Simulation summary

crystal, symmetry, system, method, remark, p-projected spin magnetization within the atom's PAW sphere [electrons]
MgO (magnesium monoxide), "Fm-3m, no. 225", "(Li_{Mg} + Li_{Mg}) complex, charge -1, spin 1/2, about C2v symmetry, nucleus: O with 6 Mg at 2.10 to 2.17 Å, 2.78 Å from the atom with the most spin", HSE06 hybrid DFT, "HSE06, which gave the structure, may spread the hole too far", 0.093
corundum (aluminum(III) oxide), -, "(C_{Al} + Zn_{Al}) complex, charge +1, spin 1/2, about C1 symmetry, nucleus: O with 4 Al at 1.87 to 2.02 Å, 2.53 Å from the atom with the most spin", HSE06 hybrid DFT, -, 0.075
beta-Ga2O3, C2/m, "Be on Ga's site next to In on Ga's site, charge 0, spin 1/2, on the Ga site with 4 O at a mean 1.84 Å and the Ga site with 6 O at a mean 2.00 Å, about C1 symmetry, nucleus: O with 3 Ga at 1.85 to 1.94 Å, 2.77 Å from the atom with the most spin", HSE06 hybrid DFT, -, 0.018
ordered Hf0.5Zr0.5O2, "Pc, no. 7", "(La_{Zr} + Si_{Hf}) complex, polar orthorhombic phase, Hf and Zr in alternate (001) planes, charge 0, spin 1/2, about C1 symmetry, nucleus: O with 1 Si at 1.70 Å, 2 Zr at 2.27 to 2.41 Å and 1 Hf at 2.71 Å, 2.59 Å from the atom with the most spin", HSE06 hybrid DFT, "a lower, rearranged state exists", 0.017